Computed values

Within PBE+D3(BJ), a two-dimensional crystal of 6R-tantalum diselenide [No. 160] (4 layers) is found to have a cleavage energy of 0.7 J/m².

A Cu dopant on a Ni site (Cu_Ni) in rhombohedral Li4NiHg2Sn [No. 160] (1 in 4) was studied in WC (remark: doubtful: it includes the strain energy of another functional's geometry), where its substitution energy equals -0.3 eV.